Calculations on a Ni atom occupying a Si lattice site (site 3 of 3) in HP2-SiS₂ (on 1 of 12 sublattice sites) with r²SCAN (remark: doubtful) yield a calculated largest energy gap near the Fermi level of 1.869 eV.

With GGA-PBEsol, we obtain for an Al atom occupying a Mg lattice site in MgCdS₂ (P4̄m2, No. 115) (on 1 of 8 sublattice sites) a calculated largest energy gap near the Fermi level of 1.736 eV and a calculated energy gap between occupied and unoccupied states of 0.000 eV.